DFT results

1. monoclinic AuAsO4 (C2/c, no. 15): DFT-PBEsol (remark: doubtful: it relaxed to a cell whose proportions differ from the given one's by over 8%) static dielectric constant 6
2. trigonal KRb2Nb3O9 (P3m1, no. 156): DFT-PBEsol static dielectric constant 32
3. rhombohedral BaPbF6 (R-3, no. 148), +2.25% shear strain between [1-100] and [0001]: DFT-PBEsol static dielectric constant 12
4. trigonal BaP2O6 (P-31m, no. 162), on the lattice of RaP2O6: DFT-PBEsol static dielectric constant 12